{"compound": "Ba₂SrHf₃O₉", "space_group": "Cmmm", "method": "GGA-PBEsol", "calculated band gap [eV]": 3.59}
{"compound": "Zr₃SiO₈", "space_group": "Pmm2", "system": "using the Zr₃TiO₈ cell parameters", "method": "GGA-PBEsol", "calculated band gap [eV]": 2.29}
{"compound": "Au₅Cu", "space_group": "R32", "method": "PBE+D3(BJ)", "calculated band gap [eV]": 0.00}
{"compound": "Ba₃ZrSn₂O₉", "space_group": "P4/mmm", "method": "HSE06@PBE", "calculated band gap [eV]": 3.23}